First-principles data

crystal  system  functional  remark  result
the aqueous cleavage of the Zn-O bond of Zn(OH)(H2O)2-OZn(OH)(H2O)2 (a cluster model of an oxide of In, Ga, Zn or Sn, such as IGZO or ITO) by H2PO4⁻  3 further explicit waters, etchant at 1 mol/L, an alternative to the lowest path found, a path on which the metal first binds the new group  PBE0-D3(BJ)/SMD//B3LYP-D4  this method missed its lab check; the metal has fewer neighbors than in many solids, so may react far more easily than its film; the metal may hold too few waters; ωB97M-V's barriers on metals are below measured ones; forms with a further bridge, which can be much lower, were left out  Gibbs free energy barrier at 25 °C (largest rise from the reactants or any preceding minimum) 20.2 kJ mol⁻¹
aqueous cleavage of the Si-As bond of SiF3-AsH2 (a cluster model of arsenic-doped silicon) by F⁻  3 extra explicit H2O, [etchant] = 1 M, associative pathway  PBE0-D3(BJ)/SMD//B3LYP-D4  this method missed its lab check  Gibbs free energy barrier at 25 °C (largest rise from the reactants or any preceding minimum) 52.1 kJ mol⁻¹; log₁₀(k_TST/s⁻¹) per bond (25 °C, [etchant] = 1 M) 3.7
the aqueous oxidation of the Si-H bond of SiH2(GeH3)-H (a cluster model of SiGe) by H2O2 with F⁻  3 further explicit waters, etchant at 1 mol/L, its parts already together, multistep oxidation  ωB97M-V/SMD//B3LYP-D4  this method missed its lab check  Gibbs free energy barrier at 25 °C (largest rise from the reactants or any preceding minimum) 130.5 kJ mol⁻¹; log10 of the Eyring rate constant per bond (s⁻¹) at 25 °C and 1 M preassociated etchant -10.1
Si–O bond cleavage in Si(OH)3-OGa(OH)2(H2O) (gallium silicate cluster model) by HF with H3O⁺ in aqueous solution  3 extra explicit H2O, [preassociated etchant] = 1 M, associative alternative to the lowest-energy path found  ωB97M-V/C-PCM//B3LYP-D4  this method missed its lab check; the metal has fewer neighbors than in many solids, so may react far more easily than its film; the metal may hold too few waters; forms with a further bridge, which can be much lower, were left out  Gibbs free energy barrier at 25 °C (largest rise from the reactants or any preceding minimum) 59.4 kJ mol⁻¹